CuGaHfSe3 [Cmcm] by r2SCAN meta-GGA => m*_DOS (electrons) 1.6 m_e, 300 K effective density of conduction-band states NC 5.3e+19 per cm³, energy separation to the next conduction band 0.00 eV, mh* 0.65 m_e, effective hole mass for density of states calculations 1.2 m_e, effective valence band density of states (300 K) 3.4e+19 per cm³
Li5TiP3 [C2/c] by r2SCAN meta-GGA => m*_DOS (electrons) 1.4 m_e, 300 K effective density of conduction-band states NC 4.1e+19 per cm³, energy separation to the next conduction band 0.39 eV, mh* 1.1 m_e, effective hole mass for density of states calculations 2.7 m_e, effective valence band density of states (300 K) 1.1e+20 per cm³